T2-MgAl₂C₂ by AFQMC on cohesion (with the RPA's size correction) -> AFQMC cohesive energy 4.952 eV/atom, fraction of the cohesive energy due to electron correlation 34 %
MgZn₃S₄ in P4̄3m, cubic by AFQMC on cohesion (with the RPA's size correction) -> AFQMC cohesive energy 3.38 eV/atom, fraction of the cohesive energy due to electron correlation 34 %
tetragonal Sr₂ZnMoO₆ by AFQMC on cohesion (with the RPA's size correction) -> AFQMC cohesive energy 5.33 eV/atom, fraction of the cohesive energy due to electron correlation 46.4 %
Ga₃BN₄ in Cm, monoclinic by AFQMC on cohesion (with the RPA's size correction) -> AFQMC cohesive energy 4.87 eV/atom, fraction of the cohesive energy due to electron correlation 44.3 %